Calculated properties

| crystal | space group | case | theory | result |
|---|---|---|---|---|
| InGaS3 | R3c | -3% biaxial strain in the (0001) plane | r²SCAN | elastic strain energy 22.29 meV per atom; average in-plane normal stress (+ tensile, − compressive) -6.111 GPa |
| tetragonal O6RuSr2Zr | P4/mmm | -1.5% uniaxial strain along [001], other dimensions held | SevenNet-l3i5 (machine-learned potential) | elastic strain energy 2.904 meV per atom; uniaxial stress σ (positive in tension) -4.618 GPa |
| cubic FeNi6Pt | Fm-3m | -1.5% uniaxial strain along [111] | EAM (force field) | elastic strain energy 2.347 meV per atom; uniaxial stress σ (positive in tension) -4.545 GPa |
| Rb2AgInCl6 double perovskite | Fm-3m | -1.5% biaxial strain in the (001) plane | r²SCAN | elastic strain energy 2.746 meV per atom; average in-plane normal stress (+ tensile, − compressive) -0.983 GPa |
| tetragonal CuO4Sr2 | I4/mmm | +3% uniaxial strain along [001] | PET-OMat-S (machine-learned potential) | elastic strain energy 5.712 meV per atom; uniaxial stress σ (positive in tension) 4.145 GPa |
| rhombohedral La4O12Ti3 | R-3 | -1.5% biaxial strain in the (0001) plane | PBEsol | elastic strain energy 6.130 meV per atom; average in-plane normal stress (+ tensile, − compressive) -5.314 GPa |
| spinel CdGa2O4 | Fd-3m | +1% biaxial strain in the (001) plane, other dimensions held | PBEsol | elastic strain energy 1.788 meV per atom; average in-plane normal stress (+ tensile, − compressive) 3.118 GPa |
| monoclinic BaBiO3 | C2/m | +1% biaxial strain in the (100) plane | PBE | elastic strain energy 2.101 meV per atom; average in-plane normal stress (+ tensile, − compressive) 2.080 GPa; mean density of states in a window of roughly ±0.2 eV centred on E_F 0.039 states/eV per atom |